When the bimolecular oxidative-addition reaction between Pt(CH3)2(CO)(g) and HCl(g) producing PtH(CH3)2Cl(CO)(g) is calculated with r²SCAN-D4//ωB97X-D3(BJ) (remark: the same calculation in ωB97M-V missed its lab check on transition metals' reaction enthalpies; a species has a lower, rearranged form), the ΔH of reaction at 298 K is -51.8 kJ mol⁻¹.
We ran r²SCAN+rVV10 + harmonic transition-state theory on rescaled r²SCAN geometries and vibrations on Br migration by the interstitial mechanism in CuAl2 (I4/mcm) (in the slowest direction, within the (001) plane) (remark: not checked against measurements; the small cell strains the interstitial, raising its energy; the small cell strains the saddle, raising its energy; the whole cell distorts at a saddle, so it may depend much on the cell's size; one saddle of the network is mostly a move of host atoms, with an assumed prefactor; one hop wasn't confirmed by a DFT saddle, so a barrier may be higher; most of the impurity would be trapped at vacancies, so a measured diffusivity would be lower) and found that its base-10 logarithm of the diffusivity D (m²/s) at 100 °C is -33.4, its base-10 logarithm of the diffusivity D (m²/s) at 400 °C is -21.0, its base-10 logarithm of the diffusivity D (m²/s) at 800 °C is -15.3, its effective activation energy of diffusivity, −k_B d(ln D)/d(1/T), at 400 °C is 2.05 eV and its log10 D_0 (D_0 in m²/s, T = 400 °C) is -5.7.
We ran r²SCAN+rVV10 on a free-standing (112) film of 8 cation layers cut from tetragonal (P42/nmc) ZrO2 (indexed on a 3.6 × 3.6 × 5.2 Å cell, with 3 × (O replaced by 2 F) on each face per 37 Å² cell) (remark: not checked against measurements; it may have no barrier to the lower form; only metastable) and found that its Δd_1,2/d_bulk (cation layers counted from the surface, average of both surfaces) is -4.5 %, its Δd_2,3/d_bulk (cation layers counted from the surface, average of both surfaces) is 8.5 %, its Δd_3,4/d_bulk (cation layers counted from the surface, average of both surfaces) is -0.1 % and its Δd_4,5/d_bulk (cation layers counted from the surface, average of both surfaces) is 0.4 %.
When La_Ga in indium gallium zinc oxide (ZnInGaO4) (R3m) (chemical potentials referenced to the elemental phases) is calculated with HSE (remark: a hybrid suits this metal reservoir poorly; not checked against measurements), the midgap formation energy is -1.78 eV, the favored charge state for the Fermi level at the gap center is 0.00 e, the formation energy E_f of the defect with charge +1 for a Fermi level at the top of the valence band is -2.07 eV and the formation energy E_f of the defect with charge 0 for a Fermi level at the top of the valence band is -1.78 eV.